Calculated properties

HSE06 hybrid DFT gives a (001)-oriented film of Ca3Mg2In2 (around 10 Å in thickness, indices relative to the ordered structure's axes) an electronic density of states near the Fermi level (within about 0.2 eV) of 0.482 states/eV per atom.

r2SCAN+D3(BJ)-ATM+SOC gives a Zn(Cu) center in YCu3Se3 (space group R-3) (site fraction 1/12) (remark: doubtful: it includes the strain energy of another functional's geometry) a substitution energy of 1.05 eV.